First-principles data

crystal	symmetry	case	theory	remark	result
one Fe atom on free-standing monolayer 1H-MoS2 with one Mo vacancy	-	-	r2SCAN+rVV10	not checked against measurements; the atom falls into the opening, which then holds it; leaving the opening costs more	trans-sheet penetration energy barrier measured from the as-landed position 0.00 eV
an adlayer of CN on Si-terminated PtSi(011) (axes b < a < c)	-	1.58 nm² cell	optB88-vdW//rev-vdW-DF2	not checked against measurements; the surface itself rearranges	coverage-dependent average formation energy per adsorbate, θ = 5.7 nm⁻², relative to CH4, NH3 and H2 in the gas phase 2.38 eV; coverage-dependent average formation energy per adsorbate, θ = 6.3 nm⁻², relative to CH4, NH3 and H2 in the gas phase 2.47 eV
quartz (SiO2)	P3221	gold at the silicon position (Au_Si), charge -1, atom: Au with 4 O at 1.94 to 1.96 Å, part of the defect	PBEsol ΔSCF on r2SCAN geometries	such values missed their lab check, which had only other elements; the frozen core may make Au's shifts too large; less sure, as charge may have moved towards the hole	Au 4f binding energy minus that of gold substituting for silicon in charge state -3 5.18 eV
zinc-blende Ge0.5Si0.5	F-43m	barium at the silicon position (Ba_Si), atoms exchanged with reservoirs of the pure elements	rev-vdW-DF2 with HSE06 band edges	not converged with the cell's size; not checked against measurements	formation energy (E_F = E_g/2) 2.26 eV; ground-state defect charge for E_F − E_V = E_g/2 0.00 e
low-density amorphous InGaZnO4 (5.24 g/cm³)	-	Ga atom (bonded to 4 O; 3.80 Å from the defect) at interstitial H (charge -1; as a hydroxyl; nearest metals Ga at 2.5 Å, In at 2.6 Å, In at 2.8 Å, In at 2.8 Å and In at 3.1 Å)	LAK on r2SCAN geometries	such values missed their lab check; a learned potential made the glass; metals trap two of the electrons, and in HSE06 such forms are almost never as stable as charge +1	⁷¹Ga quadrupole coupling constant (C_Q) -13.6 MHz
reaction Al(CH3CH(CH2)CH3)(N(CH3)2)* → Al(N(CH3)2)* + CH3CH(CH2)CH3* on Al-terminated Al3Ta(110)	-	-	rev-vdW-DF2	-	Al–C distance in the transition state, breaking bond 2.96 Å; TS imaginary mode frequency with a frozen slab (absolute value) 34 1/cm; q_Bader(ads) at the TS -0.89 e; E_ZPE(TS) − E_ZPE(IS) -0.03 eV
gaseous TeCl3⁻	-	singlet, anion of: tellurium trichloride	ωB97X-D3(BJ)	-	mode 1 harmonic frequency (6 modes sorted low to high) 88 1/cm; mode 2 harmonic frequency (6 modes sorted low to high) 110 1/cm; mode 3 harmonic frequency (6 modes sorted low to high) 141 1/cm; mode 4 harmonic frequency (6 modes sorted low to high) 233 1/cm; mode 5 harmonic frequency (6 modes sorted low to high) 261 1/cm; mode 6 harmonic frequency (6 modes sorted low to high) 371 1/cm
bond scission in a free (SiH3)2O molecule to form SiH3 and SiH3O	-	-	B2GP-PLYP-D3(BJ)//ωB97X-D3(BJ)	not checked against measurements	bond cleavage energy at 0 K 5.53 eV
unpassivated MgO(100) surface	-	etch step *OH + *OH → *O + H2O(g) (H2O forming from OH and a neighbouring OH; once the site has reacted with 2 HF), cell area 1.41 nm²	r2SCAN+rVV10	not checked against measurements; may include halogens' moves to other cations; other bonds change too; the initial surface may have a lower form	reaction energy (to the separated products, at the best site found) 0.83 eV
m-Hf0.5Zr0.5O2 (space group P21/c) with substitutional La at 3.12% of cation sites and F at 1.56% of anion sites	-	cell and ions relaxed to zero stress, single Zr16Hf15LaO63F SQS cell	DFT (LDA)	not checked against measurements	mean high-frequency relative permittivity 5.11
the intermediate in the aqueous cleavage of the Si-C bond of Si(OH)3-CH2SiH3 (a cluster model of SiC or SiCO) by OH⁻	-	1 further explicit water, etchant at 1 mol/L, associative path; at this point: adduct	ωB97M-V/SMD//B3LYP-D4	-	Wiberg bond index of the Si–C bond to the leaving group 0.70; partial charge on the central Si from IAO population analysis 1.78 e; intrinsic atomic orbital (IAO) charge of the departing carbon -1.12 e
parallel bilayer of PtS2 on H-MoTe2 in AbA CaB stacking	-	stacking order: bottom → top, anions: uppercase, in-plane lattices: strained to match	HSE06 on r2SCAN+rVV10 geometries	not checked against measurements	valence band edge E_v(K) relative to the vacuum above the top surface -5.325 eV; fraction of the VBM state localized on layer 1 from the bottom 99 %; fraction of the VBM state localized on layer 2 from the bottom 1 %; E_C − E_vac,top at 0.70 of the Γ→K path -4.366 eV; fraction of the CBM state localized on layer 1 from the bottom 5 %; fraction of the CBM state localized on layer 2 from the bottom 95 %